| Formula | System | Theory | Shortest Pt–Pt bond [Å] | Longest Pt-Pt bond distance [Å] | Surface–adsorbate Pt–O bond length [Å] |
|---|---|---|---|---|---|
| adsorbate-free Pt (111) facet | surface Pt atom (bonded to 9 Pt, and to O of the adsorbate; level with the adsorbate-free surface's top heavy atom) beside intact adsorbed iPrOH, coverage = 0.94/nm2 | r2SCAN+rVV10 | 2.78 | 2.83 | 2.26 |